Sc3Co2Pd in P4/mmm, Zn substituting for Co, on 1 of 8 sublattice sites | HSE06 hybrid DFT | density of states within about 0.4 eV of the Fermi energy: 0.406 states/eV per atom | DOS spin polarization near EF: 22.01 % | largest atomic spin magnetic moment: 1.718 μ_B
In4PAsSb2 in P-4m2, Sn substituting for Sb, on 1 of 8 sublattice sites | DFT-LDA (remark: doubtful) | net spin magnetization integrated over the cell: 0.179 μ_B | largest atomic spin magnetic moment: 0.061 μ_B
Ca3InNSb2 in Immm, Si substituting for Sb, on 1 of 10 sublattice sites | r2SCAN meta-GGA | density of states within about 0.4 eV of the Fermi energy: 0.254 states/eV per atom
YCo4Sn2Ge4 in I-42m, (100) surface, 9.8 Å film | r2SCAN meta-GGA | calculated Eg: 0.0 eV
YZn2Ge2 in Cmcm, (001) surface, 7.9 Å film | HSE06 hybrid DFT | calculated Eg: 0.0 eV
RbKCd2As2 in P-3m1 | MACE-MPA-0 (machine-learned potential) | K0: 27 GPa
CuIn2PSe2 in I-4m2, Zn substituting for Cu, on 1 of 5 sublattice sites | vdW-DF-C09 (remark: doubtful: it includes the strain energy of another functional's geometry) | substitution energy E_sub: -0.3 eV
SrRuCoAs2 in I-4m2, neutral vacant Sr site, calculated in a cell of 25 atoms | PBEsol+DMFT | largest paramagnetic-state d-shell local moment at long times: 0.094 μ_B | maximum instantaneous local moment of a d shell: 1.471 μ_B